compound  space group  case  method  result
K2NaSc3Se6  Cm  -  MACE-MPA-0+D3(BJ) (machine-learned potential)  bulk modulus K 45 GPa
SnVS3Se  P3m1  -  r2SCAN+D3(BJ)  total magnetic moment per atom 0.19 μ_B/atom
HfSnO4  C2/c  (100)-plane biaxial strain: -0.75%  r2SCAN+SOC  volume 11.2 Å³ per atom
Au7Cu  Fm-3m  -  DFT-r2SCAN  mean density of states in a window of roughly ±0.2 eV centred on E_F 0.295 states/eV per atom